Compound & Theory & Remark & Activation energy in the easiest direction minus the bulk's [eV] & Activation energy in the easiest direction minus the bulk's, plus the segregation energy [eV] \\
\hline
Zr grain-boundary diffusion in fcc Cu along the Σ5 (210)[001] symmetric tilt boundary & PBEsol & the same calculation in r2SCAN missed its lab check; may depend on the cell's width & 0.10 & -1.40 \\